Computed values

r2SCAN meta-GGA predicts that SrCaSn(100) (Pnma) (Sr termination above Ca, from the bulk band edges) has a CBM depth below vacuum of 1.72 eV. r2SCAN meta-GGA predicts that the (100) surface of BeS (beryllium monosulfide) (P42/mnm) (Be termination above S, from the bulk band edges) has a CBM depth below vacuum of 3.01 eV. HSE06 hybrid DFT gives the (001) surface of gillespite II (BaFeSi4O10) (Ba termination above 2 O, from the bulk band edges) a CBM depth below vacuum of -0.57 eV. r²SCAN+rVV10 predicts that antifluorite dirubidium sulfide(110) (Fm-3m) (Rb2S termination above Rb2S, from the bulk band edges) has a CBM depth below vacuum of 1.33 eV.